With PBEsol, we obtain for Sc4Zn in C2/m a crystal density of 3.78 g/cm³, a decomposition energy (negative if stable) of 42 meV/atom and a density of states at the Fermi energy of 1.45 per eV per atom. With r2SCAN+rVV10, we obtain for In2AlAs3 in I-4m2 a crystal density of 5.09 g/cm³, a decomposition energy (negative if stable) of 13 meV/atom and an atomization energy per atom of 3.47 eV/atom. With r2SCAN+rVV10, we obtain for Ga2Sb2C4N2H16Se7 in C2/c a crystal density of 3.52 g/cm³, a decomposition energy (negative if stable) of 19 meV/atom and an atomization energy per atom of 3.60 eV/atom. Calculations on Dy2O2(CO3) in Cmcm with r2SCAN yield a crystal density of 7.19 g/cm³ and a decomposition energy (negative if stable) of -31 meV/atom. Calculations on CuMgInTe3 in Cm with r2SCAN+rVV10 yield a crystal density of 5.22 g/cm³, a decomposition energy (negative if stable) of 27 meV/atom and an atomization energy per atom of 3.22 eV/atom. Calculations on cuprostibite (Cu2Sb) with PBEsol yield a crystal density of 8.74 g/cm³, a decomposition energy (negative if stable) of 7 meV/atom and a density of states at the Fermi energy of 0.29 per eV per atom. When Cu2Sb (P4/nmm) is measured, the density is 8.339 g/cm³. Calculations on La4Pt3Te in P6_3/mmc with r2SCAN+rVV10 yield a crystal density of 9.15 g/cm³, a decomposition energy (negative if stable) of 36 meV/atom, an atomization energy per atom of 6.08 eV/atom and a density of states at the Fermi energy of 0.19 per eV per atom. With LDA, we obtain for Sc2C in P-3m1 a crystal density of 3.32 g/cm³, a decomposition energy (negative if stable) of 34 meV/atom and a density of states at the Fermi energy of 1.02 per eV per atom. With r2SCAN, we obtain for Fe3B2 in Cmmm a crystal density of 7.00 g/cm³, a decomposition energy (negative if stable) of 31 meV/atom, an atomization energy per atom of 5.49 eV/atom and a density of states at the Fermi energy of 0.41 per eV per atom. Calculations on Pb(BF4)Cl in Pmn2_1 with r2SCAN+rVV10 yield a crystal density of 5.42 g/cm³, a decomposition energy (negative if stable) of -15 meV/atom and an atomization energy per atom of 4.74 eV/atom. Calculations on 1T-HfS2 with r2SCAN+D4 yield a crystal density of 5.89 g/cm³ and a decomposition energy (negative if stable) of -90 meV/atom. As measured, it has a density of 6.03 g/cm³. Calculations on Hg3SiS2F6 in P-3m1 with r2SCAN+rVV10 yield a crystal density of 6.59 g/cm³, a decomposition energy (negative if stable) of 52 meV/atom and an atomization energy per atom of 3.51 eV/atom. Experiment gives Hg3SiS2F6 (β, hexagonal) a density of 6.73 g/cm³ (experimental density). With r2SCAN, we obtain for MgIr6Al5 in Immm a crystal density of 13.43 g/cm³, a decomposition energy (negative if stable) of -16 meV/atom, an atomization energy per atom of 6.19 eV/atom and a density of states at the Fermi energy of 0.10 per eV per atom. With r2SCAN, we obtain for LiTi4O8 in Cm a crystal density of 3.68 g/cm³, a decomposition energy (negative if stable) of 29 meV/atom, an atomization energy per atom of 6.49 eV/atom and a density of states at the Fermi energy of 0.27 per eV per atom. With r2SCAN, we obtain for CaGa2P2 in P6_3/mmc a crystal density of 3.83 g/cm³, a decomposition energy (negative if stable) of -34 meV/atom and an atomization energy per atom of 3.72 eV/atom. As measured, CaGa2P2 (P63/mmc) has a density of 3.853 g/cm³ (hexagonal, single crystal, 200 K, X-ray density). Calculations on Sc2MgGe2 in P4/mbm with r2SCAN yield a crystal density of 4.47 g/cm³, a decomposition energy (negative if stable) of -15 meV/atom, an atomization energy per atom of 4.27 eV/atom and a density of states at the Fermi energy of 0.28 per eV per atom.